Computed values

With rev-vdW-DF2//r²SCAN+rVV10, we obtain for the reaction [C2H3O2]* + CoCp(CO)2 → [C2H3O2]Co(C5H5)(CO)* + CO (CoCp(CO)2 = dicarbonyl(cyclopentadienyl)cobalt) at a full inhibitor layer of acetic acid (bound by AcOH + OH* → C2H3O2* + H2O; 3.4 per nm²) on amorphous SiO2 with 4.1 OH per nm² (1.45 nm² cell) (remark: not checked against measurements; one patch of a glass that a learned potential made; the slab has a lower form) a reaction energy (from the separated reactants to the adsorbed products) of 1.28 eV and a reaction energy (from the separated reactants to the separated products) of 1.65 eV.
With r²SCAN+rVV10, we obtain for the reaction RuCpEt(CO)2 → Ru(C5H5)(CO)2* + Et* (RuCpEt(CO)2 = dicarbonyl(cyclopentadienyl)(ethyl)ruthenium) on bare cubic TaN(100), distorted (1.54 nm² cell) (remark: not checked against measurements; a structure isn't fully relaxed; the ideal slab's distortion is peculiar to this cell) a reaction energy (from the separated reactants to the adsorbed products, with the surface annealed) of -4.21 eV.
With HSE06-D3(BJ)//r²SCAN+rVV10, we obtain for the reaction Ru(acac)2* + H2 → RuH(acac)* + Hacac on amorphous WO3 with 4.1 OH per nm² (a model of tungsten's native oxide), carrying the product of O-H* + Ru(acac)3 → O-Ru(acac)2* + Hacac (1.46 nm² cell) (remark: not checked against measurements; one patch of a glass that a learned potential made; the precursor's own reaction is doubtful) a reaction energy (from the separated reactants to the adsorbed products) of 0.51 eV, a reaction energy (from the separated reactants to the separated products) of 1.27 eV and a desorption energy of the gaseous product of 0.76 eV.
Calculations on the reaction AlMe2(OiPr) → C5H12AlO* + H* (by C-H scission; AlMe2(OiPr) = isopropoxodimethylaluminium) on disordered RuO2/Ru(0001) with 3.8 OH nm⁻², a stand-in for ruthenium's native oxide (1.57 nm² periodic slab model) with RPBE//r²SCAN+rVV10 (remark: not checked against measurements; a structure isn't fully relaxed; its electronic state is in doubt; one patch of a glass that a learned potential made; other bonds change too; the reference surface relaxed to a lower form) yield a reaction energy (from the separated reactants to the adsorbed products) of 0.30 eV.
Calculations on the reaction Hf(MeCp)2Me2 → Hf(MeCp)Me2* + MeCp* (Hf(MeCp)2Me2 = dimethylbis(methylcyclopentadienyl)hafnium) on TiN (100), bare (1.78 nm² periodic slab model) with optB88-vdW//r²SCAN+rVV10 (remark: not checked against measurements) yield a reaction energy (from the separated reactants to the adsorbed products) of -0.86 eV.
Calculations on the reaction [C2H6N]* + MoCl5 → Cl* + [C2H6N]MoCl4 at a full inhibitor layer of (dimethylamino)trimethylsilane (bound by SiMe3(NMe2) + F* → C2H6N* + SiC3H9F; 2.5 per nm²) on non-crystalline HfO2 with an areal fluorine density of 6.7 atoms nm⁻² (1.19 nm² periodic slab model) with rev-vdW-DF2//r²SCAN+rVV10 (remark: not checked against measurements; one patch of a glass that a learned potential made; other bonds change too; the slab has a lower form) yield a reaction energy (from the separated reactants to the separated products) of -0.97 eV.
With optB88-vdW//r²SCAN+rVV10, we obtain for the reaction [C4H9O3P]H* + Hf(NMe2)4 → [C4H9O3P]Hf(NMe2)3* + HNMe2 (Hf(NMe2)4 = tetrakis(dimethylamido)hafnium) at a full inhibitor layer of butylphosphonic acid (bound by BuPO3H2 → PC4H10O3* + ½ H2; 4.8 per nm²), less one molecule per cell, on Pt(111) (clean surface) (1.67 nm² periodic slab model) (remark: not checked against measurements; the reference layer relaxed to a lower form) a reaction energy (from the separated reactants to the adsorbed products) of -2.98 eV and a reaction energy (from the separated reactants to the separated products) of -1.76 eV.
With rev-vdW-DF2//r²SCAN+rVV10, we obtain for the reaction C3H4F3S* → C3H4F3* + S* at a full inhibitor layer of CF3C2H4SH (bound by CF3C2H4SH → C3H4SF3* + ½ H2; 5.9 per nm²) on bare Mo(110) (1.54 nm² cell) (remark: r2SCAN+rVV10 missed its lab check on layers' densities and losses; the products may lie far above their lowest places) a reaction energy (to the adsorbed products) of -0.27 eV.
With rev-vdW-DF2//r²SCAN+rVV10, we obtain for the reaction Mo(PhEt)* + H2 → MoH(PhEt·H)* on hydroxylated monoclinic ZrO2(-111), with 4.5 bridging OH per nm², carrying the product of Mo(PhEt)2 → Mo(PhEt)* + PhEt (1.33 nm² periodic slab model) (remark: not checked against measurements; the path runs on past a lower product; the precursor's own reaction is doubtful) a reaction energy (from the separated reactants to the adsorbed products) of -0.32 eV.
Calculations on the reaction Hf(NEtMe)4 → Hf(NEtMe)3* + NEtMe* (Hf(NEtMe)4 = tetrakis(ethylmethylamido)hafnium) on non-crystalline Al2O3 with an areal fluorine density of 7.2 atoms nm⁻² (2.22 nm² periodic slab model) with optB88-vdW//r²SCAN+rVV10 (remark: not checked against measurements; one patch of a glass that a learned potential made; the slab has a lower form) yield a reaction energy (from the separated reactants to the adsorbed products, with the surface annealed) of -4.06 eV.
With RPBE//r²SCAN+rVV10, we obtain for the reaction C5H7N2* + H2 → IMe + H* at a full inhibitor layer of 1,3-dimethylimidazol-2-ylidene (bound by IMe → C5H7N2* + ½ H2; 3.4 per nm²) on bare W(110) (1.48 nm² cell) (remark: r2SCAN+rVV10 missed its lab check on layers' densities and losses) a reaction energy (from the separated reactants to the adsorbed products) of -0.09 eV, a reaction energy (from the separated reactants to the separated products) of -0.55 eV and a desorption energy of the gaseous product of -0.46 eV.
Calculations on the reaction C12H28NSi* → CH2* + C11H26NSi* at a full inhibitor layer of (dimethylamino)dimethyl(octyl)silane (bound by SiMe2(nOct)(NMe2) → SiC12H28N* + ½ H2; 1.3 per nm²) on Cu(111) (clean surface) (1.48 nm² periodic slab model) with r²SCAN+rVV10 (remark: this method missed its lab check on layers' densities and losses; counts from a higher form of the layer; the products may lie far above their lowest places) yield a reaction energy (to the adsorbed products) of 1.46 eV.
Calculations on the reaction Ru(chd)(CO)3 → Ru(chd)(CO)2* + CO* (Ru(chd)(CO)3 = tricarbonyl(1,3-cyclohexadiene)ruthenium) on bare Co(0001) (0.84 nm² cell) with RPBE//r²SCAN+rVV10 (remark: not checked against measurements; a structure isn't fully relaxed) yield a reaction energy (from the separated reactants to the adsorbed products, with the surface annealed) of -0.78 eV.
Calculations on the reaction O-H* + Mo(NtBu)2(NMe2)2 → O-Mo(NtBu)2(NMe2)* + HNMe2 (Mo(NtBu)2(NMe2)2 = bis(tert-butylimido)bis(dimethylamido)molybdenum) on native oxide of Co metal (wurtzite CoO(0001) model, 5.7 bridging OH groups per nm²) (1.40 nm² periodic slab model) with r²SCAN+rVV10 (remark: not checked against measurements) yield a reaction energy (from the separated reactants to the adsorbed products) of -2.53 eV, a reaction energy (from the separated reactants to the separated products) of -1.60 eV and a desorption energy of the gaseous product of 0.93 eV.
Calculations on the reaction C2H5O* → C2H4 + OH* at a full inhibitor layer of ethanol (bound by EtOH → C2H5O* + H*; 5.1 per nm²) on clean C54-TiSi2(001) (1.57 nm² periodic slab model) with optB88-vdW//r²SCAN+rVV10 (remark: r2SCAN+rVV10 missed its lab check on layers' densities and losses; the slab has a lower form) yield a reaction energy (to the adsorbed products) of 0.81 eV, a reaction energy (to the separated products) of 1.27 eV and a desorption energy of the gaseous product of 0.47 eV.
With RPBE//r²SCAN+rVV10, we obtain for the reaction AlHMe2 → AlHMe* + Me* (AlHMe2 = hydridodimethylaluminium) on Ru(0001) (clean surface) (1.01 nm² periodic slab model) (remark: not checked against measurements; other bonds change too) a reaction energy (from the separated reactants to the adsorbed products, with the surface annealed) of -2.21 eV.